Calculated properties

Calculations on a free-standing (101) slab of tetragonal (P42/nmc) ZrO2 with 6 cation layers (orientation given for a 3.6 × 3.6 × 5.2 Å bulk cell, uncapped, barium doping in the outermost cation plane, 1 Ba in place of Zr with 1 oxygen vacancy per 45 Å² cell) with r²SCAN on r²SCAN+rVV10 geometries (remark: the same calculation in r2SCAN+rVV10 missed its lab check; includes the doped film's leaving its phase with the dopants in the middle) yield a barium segregation energy from the film interior, negative if favorable of -2.359 eV per Ba.